Simulation summary

Calculations on MoNbRhTa (#216) with MACE-MPA-0 (machine-learned potential) yield a G_Hill of 75.50 GPa, an E_Hill of 207.1 GPa, an elastic stiffness constant C11 of 363.8 GPa, an elastic stiffness constant C12 of 221.7 GPa, an elastic stiffness constant C44 of 78.62 GPa and a Poisson's ratio νH in the Hill approximation of 0.372.
Calculations on In5GaSe3S3 (P3m1) with rVV10 yield a G_Hill of 15.55 GPa, an E_Hill of 39.83 GPa, an elastic stiffness constant C11 of 69.73 GPa, an elastic stiffness constant C12 of 22.89 GPa, an elastic stiffness constant C13 of 15.34 GPa and an elastic stiffness constant C33 of 38.95 GPa.
Calculations on HfPdGe (P63mc) with PET-MAD-S 1.6 (machine-learned potential) yield a G_Hill of 58.53 GPa, an E_Hill of 155.1 GPa, an elastic stiffness constant C11 of 243.0 GPa, an elastic stiffness constant C12 of 156.5 GPa, an elastic stiffness constant C13 of 88.66 GPa and an elastic stiffness constant C33 of 199.9 GPa.
Calculations on AlPtTa (#216) with SevenNet-0 (machine-learned potential) yield a G_Hill of 30.66 GPa, an E_Hill of 86.85 GPa, an elastic stiffness constant C11 of 207.1 GPa, an elastic stiffness constant C12 of 156.7 GPa, an elastic stiffness constant C44 of 34.94 GPa and a Poisson's ratio νH in the Hill approximation of 0.417.
With PET-OMat-S (machine-learned potential), we obtain for Nb2W2RuC5 (P3m1) a G_Hill of 169.4 GPa, an E_Hill of 430.4 GPa, an elastic stiffness constant C11 of 523.9 GPa, an elastic stiffness constant C12 of 196.5 GPa, an elastic stiffness constant C13 of 158.8 GPa and an elastic stiffness constant C33 of 751.1 GPa.
Calculations on HfNbAsP (P63mc) with PET-OMat-S (machine-learned potential) yield a G_Hill of 77.00 GPa, an E_Hill of 196.6 GPa, an elastic stiffness constant C11 of 216.9 GPa, an elastic stiffness constant C12 of 98.42 GPa, an elastic stiffness constant C13 of 117.4 GPa and an elastic stiffness constant C33 of 224.0 GPa.
Calculations on HfNi2P2 (#164) with r2SCAN yield a G_Hill of 73.60 GPa, an E_Hill of 194.0 GPa, an elastic stiffness constant C11 of 273.3 GPa, an elastic stiffness constant C12 of 109.2 GPa, an elastic stiffness constant C13 of 139.5 GPa and an elastic stiffness constant C33 of 276.5 GPa.
With MACE-MPA-0 (machine-learned potential), we obtain for Ta4Nb3 (I4/mmm) a G_Hill of 23.09 GPa, an E_Hill of 66.39 GPa, an elastic stiffness constant C11 of 232.5 GPa, an elastic stiffness constant C12 of 151.6 GPa, an elastic stiffness constant C13 of 150.8 GPa and an elastic stiffness constant C33 of 232.1 GPa.
Calculations on O5Sr4Zn (#139) with PBEsol yield a G_Hill of 55.22 GPa, an E_Hill of 137.9 GPa, an elastic stiffness constant C11 of 161.7 GPa, an elastic stiffness constant C12 of 58.92 GPa and an elastic stiffness constant C13 of 51.24 GPa.
Calculations on AsIn6PS4 (#12) with PET-MAD-S 1.6 (machine-learned potential) yield a G_Hill of 26.90 GPa, an E_Hill of 70.31 GPa, a Poisson's ratio νH in the Hill approximation of 0.307, a longitudinal wave velocity of the polycrystalline aggregate of 4.085 km/s, a polycrystalline transverse sound velocity of 2.155 km/s and a Debye temperature from elastic constants of 255.8 K.
Calculations on LaAg4Zn (Cmmm) with MACE-MPA-0 (machine-learned potential) yield a G_Hill of 27.41 GPa, an E_Hill of 72.54 GPa, a Poisson's ratio νH in the Hill approximation of 0.323, a longitudinal wave velocity of the polycrystalline aggregate of 3.547 km/s, a polycrystalline transverse sound velocity of 1.813 km/s and a Debye temperature from elastic constants of 218.8 K.
Calculations on CdMg4O6Zn (#12) with SevenNet-l3i5 (machine-learned potential) yield a G_Hill of 76.55 GPa, an E_Hill of 196.9 GPa, a maximum zone-centre phonon frequency ω_max of the modelled cell of 541.6 cm⁻¹, a mixing enthalpy with respect to Immm Mg2CdO3 and Immm Mg2ZnO3 of 5.109 meV/atom, a Poisson's ratio νH in the Hill approximation of 0.286 and a longitudinal wave velocity of the polycrystalline aggregate of 7.216 km/s.
Calculations on Hg3Mg3Se4Te2 (#156) with PBEsol yield a G_Hill of 13.38 GPa, an E_Hill of 36.47 GPa, an elastic stiffness constant C11 of 69.07 GPa, an elastic stiffness constant C12 of 37.05 GPa, an elastic stiffness constant C13 of 30.31 GPa and an elastic stiffness constant C33 of 66.19 GPa.
Calculations on NSYZn (#166) with PET-OMAD-S+D3(BJ) (machine-learned potential) yield a G_Hill of 22.20 GPa, an E_Hill of 59.07 GPa, an elastic stiffness constant C11 of 127.4 GPa, an elastic stiffness constant C12 of 51.70 GPa, an elastic stiffness constant C13 of 25.42 GPa and an elastic stiffness constant C33 of 82.98 GPa.
With PBE0, we obtain for BaFeO6SrTa (#216) (remark: not the ground state) a G_Hill of 98.04 GPa, an E_Hill of 247.7 GPa, a maximum zone-centre phonon frequency ω_max of the modelled cell of 843.1 cm⁻¹, a largest single-site spin moment (m_max) of 4.207 μB, a Poisson's ratio νH in the Hill approximation of 0.263 and a longitudinal wave velocity of the polycrystalline aggregate of 6.519 km/s.
Calculations on MnP2RuSr (#119) with PET-OMat-S (machine-learned potential) (remark: not the ground state) yield a G_Hill of 34.64 GPa, an E_Hill of 88.88 GPa, an elastic stiffness constant C11 of 151.7 GPa, an elastic stiffness constant C12 of 50.58 GPa, an elastic stiffness constant C13 of 55.47 GPa and an elastic stiffness constant C33 of 60.61 GPa.
Calculations on C6Mn2P6Ru (#162) with HSE06 (remark: not the ground state) yield a G_Hill of 6.40 GPa, an E_Hill of 17.49 GPa, an elastic stiffness constant C11 of 40.63 GPa, an elastic stiffness constant C12 of 22.53 GPa, an elastic stiffness constant C13 of 15.21 GPa and an elastic stiffness constant C33 of 23.32 GPa.
With MACE-MPA-0 (machine-learned potential), we obtain for BiCa2O6Sb (#148) a G_Hill of 57.17 GPa, an E_Hill of 148.0 GPa, an elastic stiffness constant C11 of 222.8 GPa, an elastic stiffness constant C12 of 104.7 GPa, an elastic stiffness constant C13 of 69.40 GPa and an elastic stiffness constant C33 of 166.9 GPa.
With PET-OMat-S (machine-learned potential), we obtain for Ba3Cl2IP3Sr3 (#8) a G_Hill of 14.80 GPa, an E_Hill of 37.43 GPa, a maximum zone-centre phonon frequency ω_max of the modelled cell of 240.9 cm⁻¹, a mixing enthalpy with respect to R3m BaSrPCl and R3m BaSrPI of 13.61 meV/atom, a Poisson's ratio νH in the Hill approximation of 0.265 and a longitudinal wave velocity of the polycrystalline aggregate of 3.495 km/s.
With PBEsol, we obtain for CaCl6Cs2Sr (#225) a G_Hill of 11.95 GPa, an E_Hill of 30.93 GPa, an elastic stiffness constant C11 of 58.64 GPa, an elastic stiffness constant C12 of 8.34 GPa and an elastic stiffness constant C44 of 6.88 GPa.
With PBEsol, we obtain for MgZn3Se3Te (Amm2) a G_Hill of 22.81 GPa, an E_Hill of 60.24 GPa, a Poisson's ratio νH in the Hill approximation of 0.321, a longitudinal wave velocity of the polycrystalline aggregate of 4.190 km/s, a polycrystalline transverse sound velocity of 2.153 km/s and a Debye temperature from elastic constants of 246.6 K.
With PET-OMat-S (machine-learned potential), we obtain for AlMoNbNi (#216) a G_Hill of 59.99 GPa, an E_Hill of 161.5 GPa, an elastic stiffness constant C11 of 233.9 GPa, an elastic stiffness constant C12 of 145.6 GPa, an elastic stiffness constant C44 of 73.70 GPa and a Poisson's ratio νH in the Hill approximation of 0.346.
Calculations on NbSi4Ta5 (#83) with PET-OMat-S (machine-learned potential) yield a G_Hill of 102.9 GPa, an E_Hill of 263.5 GPa, a maximum zone-centre phonon frequency ω_max of the modelled cell of 443.9 cm⁻¹, a mixing enthalpy with respect to P4/mbm Nb3Si2 and P4/mbm Ta3Si2 of 11.40 meV/atom, a Poisson's ratio νH in the Hill approximation of 0.280 and a longitudinal wave velocity of the polycrystalline aggregate of 5.393 km/s.
With PET-MAD-S 1.6 (machine-learned potential), we obtain for AlGa4N2P3 (#160) a G_Hill of 59.24 GPa, an E_Hill of 149.8 GPa, an elastic stiffness constant C11 of 182.3 GPa, an elastic stiffness constant C12 of 63.04 GPa, an elastic stiffness constant C13 of 57.64 GPa and an elastic stiffness constant C33 of 239.1 GPa.